HSE06 on r²SCAN geometries run on low-density amorphous InGaZnO4 (5.24 g/cm³), O atom (bonded to 1 In and 2 Zn; 2.64 Å from the defect) at interstitial H (charge -1; as H on metal; nearest metals In at 1.9 Å, In at 2.1 Å, Ga at 3.1 Å, Zn at 3.3 Å and Zn at 3.5 Å) (remark: such values missed their lab check; a learned potential made the glass; usually not the lowest form at this charge) finished: ¹⁷O C_Q = 5.17 MHz
r²SCAN+rVV10 run on rock salt GaN with Ca on 8.33% of the cation sites and Hf on 8.33% of the cation sites, stress-free, one quasi-random Ga40Ca4Hf4N48 cell finished: ECN(Ga) = 5.6, mean Ga bond length = 2.114 angstrom, ECN(Hf) = 5.9, mean Hf bond length = 2.174 angstrom, ECN(Ca) = 5.9, mean Ca bond length = 2.322 angstrom
optB88-vdW//rev-vdW-DF2 run on elementary step Si(CH3)3(OC(CH3)(CHC(CH3)(O)))* → Si(CH3)3* + acac* over Ir(111), acac: acetylacetonate (remark: the same calculation in rev-vdW-DF2 missed its lab check) finished: E_a from the adsorbed reactant = 1.33 eV, transition-state energy referenced to the vapor-phase reactant = -0.93 eV
a collision-limit estimate on PBE0-D3(BJ) run on gas-phase reaction SiMe3(hfac) → SiMe3 + hfac, hfac: hexafluoroacetylacetonato (remark: not checked against measurements) finished: log₁₀ of the upper-bound high-pressure-limit rate coefficient in s⁻¹ at 200 °C = -27.0, log₁₀ of the upper-bound high-pressure-limit rate coefficient in s⁻¹ at 300 °C = -18.7, log₁₀ of the upper-bound high-pressure-limit rate coefficient in s⁻¹ at 400 °C = -12.9
r²SCAN with HSE06 band edges + a polaron self-interaction correction run on YAG (Y3Al5O12), boron-for-yttrium substitution (BY) finished: zero-phonon line for electron capture in charge state +1 = 4.62 eV, Franck–Condon relaxation energy on electron trapping by the +1 charge state = 1.27 eV, average phonon energy ⟨ħω⟩ for electron trapping at a defect of charge +1 = 71 meV, lower limit on the Huang–Rhys factor for electron capture by a center of charge +1 = 18.0, classical electron capture barrier for charge state +1 = 2.21 eV, emission linewidth at 300 K for electron capture by the +1 charge state = 0.75 eV
r2SCAN meta-GGA run on GaN, manganese–vacancy complex (MnGa–VGa), spin-polarized, total moment 3 μB at charge state -2 and 4 μB at charge state -3 (remark: this method missed its lab check) finished: (2-/3-) CTL above the VBM = 2.17 eV, (2-/3-) CTL below the CBM = 0.20 eV
LAK on r²SCAN geometries run on amorphous indium gallium oxide with an atomic In:Ga ratio of 1:5, In atom (neighbours O at 2.08, 2.09, 2.14, 2.19 and 2.43 Å; nearest metal Ga at 3.33 Å; 3.09 Å from the defect) at interstitial H (charge 0; as H on metal; nearest metals Ga at 2.1 Å, Ga at 2.2 Å, Ga at 2.9 Å, Ga at 2.9 Å and In at 3.1 Å) (remark: a learned potential made the glass; the structure isn't a minimum in HSE06; this form is never the stable one in HSE06) finished: spin-up minus spin-down s-electron count in the atomic PAW sphere = -0.002 electrons, atomic p spin population (PAW sphere) = -0.003 electrons, d-projected spin population within the atomic PAW sphere = 0.000 electrons
HSE06 hybrid DFT run on Cu2O (Pn-3m), Sn on Cu's site finished: highest stable charge q = 1 e
a collision-limit estimate on ωB97M(2)//PBE0-D3(BJ) run on gas-phase reaction Al(hfac)3 → Al(hfac)2 + hfac, hfac: hexafluoroacetylacetonato (remark: not checked against measurements; the program warned about an electronic state) finished: log₁₀ of the upper-bound high-pressure-limit rate coefficient in s⁻¹ at 200 °C = -29.2, log₁₀ of the upper-bound high-pressure-limit rate coefficient in s⁻¹ at 300 °C = -20.3, log₁₀ of the upper-bound high-pressure-limit rate coefficient in s⁻¹ at 400 °C = -14.0
r2SCAN meta-GGA run on 4H-SiC (P63mc), C on Si's site next to interstitial C, 4H polytype, charge -1, Cs symmetry, local vibrational mode: the highest of 2, shared by the defect's C and C finished: E_kin(atom)/E_kin(mode) for the other of the two C atoms in the defect = 0.51, mode kinetic energy fraction on one of the two defect C atoms = 0.48, angle between the c axis and the displacement of the other of the two C atoms in the defect = 61 deg
r²SCAN+rVV10 on rev-vdW-DF2 geometries run on bare Ag(111) substrate, ordered monolayer of the thiol C6H5F9S (R-SH → RS* + ½ H2, R = 1H,1H,2H,2H-perfluorohexyl), grafting density 2.78 molecules/nm², 1 per simulation cell (remark: not checked against measurements) finished: bare-substrate work function = 4.53 eV
binary-encounter-Bethe (BEB) theory on Hartree-Fock orbitals with an ωB97M-V threshold run on gaseous Sb(SiH3)3, name: tris(silyl)antimony (remark: not checked against measurements) finished: electron-impact total ionization cross section (TICS) at 70 eV = 17.8 Å², electron-impact total ionization cross section (TICS) at 100 eV = 16.2 Å², electron-impact total ionization cross section (TICS) at 200 eV = 11.8 Å², electron-impact total ionization cross section (TICS) at 500 eV = 6.43 Å², electron-impact total ionization cross section (TICS) at 1000 eV = 3.78 Å²
RPBE run on cluster of 6 Ni atoms on Ru(0001) precovered with 0.25 ML of O at hcp sites in a (2×2) pattern, lowest total energy among the structures sampled, no cluster-surface reaction (remark: the same calculation in r2SCAN+rVV10 missed its lab check; a larger cell may hold a lower, longer shape; rests on an intact structure that is metastable against reacting with the surface) finished: −E_form per atom of the adsorbed cluster, relative to isolated adatoms (positive = stable) = 0.44 eV, energy cost of splitting off one atom as an isolated adatom = 0.52 eV, formation energy per metal atom (reference: bulk metal) = 0.67 eV, per-atom atomisation energy of the adsorbed cluster into gas-phase atoms, leaving the clean slab = 3.47 eV, reaction energy for dissociation into adsorbed fragments of 4 and 2 atoms = 0.90 eV, reaction energy for dissociation into adsorbed fragments of 3 and 3 atoms = 0.57 eV
r2SCAN meta-GGA run on tetragonal (P42/nmc) ZrO2 with Lu on 3.12% of the cation sites and Ta on 3.12% of the cation sites, stress-free, one quasi-random Zr30LuTaO64 cell (remark: not checked against measurements) finished: ε_∞ (mean) = 5.06
PBEsol on HSE06 geometries run on HfZrO4 (Pc), vacancy of Hf, polar orthorhombic phase, Hf and Zr in alternate (001) planes, charge -1, spin 1/2, about C1 symmetry, nucleus: Hf with 7 O at 2.08 to 2.29 Å, 2.98 Å from the atom with the most spin (remark: the state is in doubt; the isotropic part lacks core polarization) finished: ¹⁷⁷Hf Fermi contact hyperfine interaction = 26.3 MHz, axial part (A∥ − A_iso)/2 of the ¹⁷⁷Hf hyperfine tensor = 4.32 MHz
rev-vdW-DF2 run on isomerization of the cyclic adsorbate cyclo[CCCH2CH2CH(O)CH]* to ring-opened CCH2CH2CH(O)CHC* on W(110) (remark: not checked against measurements) finished: reaction energy for separately adsorbed reactants and products = -0.34 eV